According to GGA-PBEsol, HfMoSe5 [I4mm] has a volume of 39.5 Å³ per atom. According to GGA-PBEsol, Li₂NbO₆Ta [R3] (uniaxially strained by -1% along [0001]) has a volume of 10.5 Å³ per atom. According to GGA-PBEsol, fluorite-type F₂Mg [Fm3̄m] has a lowest optical phonon at the zone centre (negative if imaginary) of 257.2 cm⁻¹, a mean electronic relative permittivity of 2.167, a long-wavelength refractive index (mean over directions) of 1.472 and a birefringence (extraordinary less ordinary index) of 0.000. Experiment gives F2Mg (P42/mnm) a refractive index of 1.34 (polycrystal, at 5000 nm, pressed) and a size of the birefringence of 0.012 (single crystal, green light, optically positive). Experiment gives F2Mg (rutile, P42/mnm) an electronic permittivity of 1.9. According to GGA-PBE, HfO₂PbS [P4/mmm] (3 GPa) has a lattice constant a of 4.104 Å, a lattice constant c of 5.125 Å, a density of 8.652 g/cm³, a mean distance to the nearest neighbour of 2.324 Å, a shortest distance from Hf to its first shell of neighbours of 2.052 Å and a longest distance from Hf to its first shell of neighbours of 2.052 Å. At the PBE+U level, AgAsMnO₄ [P1̄] shows a net moment of 0.00 μB per atom. According to GGA-PBE, rock-salt TiN [Fm-3m] has a density of states within about 0.2 eV of the Fermi level of 0.424 states/eV per atom and a mean Fermi velocity of 7.041 10⁵ m/s. According to r²SCAN, monoclinic AlNbO₄ (remark: doubtful) has a mean electron mass of 1.40 electron masses. According to HSEsol, Ge2V2Te5 [P3m1] has a computed band gap of 0.00 eV. At the MACE-MPA-0 (machine-learned potential) level, Ba₂O₆TiZr [P4/mmm] shows a volume of 14.3 Å³ per atom. According to non-SCC DFTB (tight binding), orthorhombic tridymite (O₂Si) [C222₁] (uniaxially strained by +0.5% along [100]) has an energy relative to the unstrained cell of 0.049 meV/atom and a uniaxial stress, positive in tension of 0.229 GPa. At the LDA level, SbBN2 [P-6m2] (on the lattice of AlBN2) shows a density of states within about 0.2 eV of the Fermi level of 0.381 states/eV per atom. At the PET-OMat-S (machine-learned potential) level, AsGePZn₂ [P4mm] (remark: without LO-TO splitting) shows a top optical phonon of 216 cm⁻¹. According to CHGNet 0.3.0 (machine-learned potential), FeS [P6₃/mmc] has a lowest optical phonon at the zone centre (negative if imaginary) of -142.7 cm⁻¹. At the SevenNet-l3i5 (machine-learned potential) level, Ge3C2Si [P63/mmc] shows an energy of formation of 0.88 eV per atom. According to SevenNet-0 (machine-learned potential), B₂NP [P3m1] has a bulk modulus of 237 GPa. According to PET-OMat-S (machine-learned potential), InO₄ScZn [R3m] (+0.5% (0001) biaxial strain) has a volume of 13.2 Å³ per atom.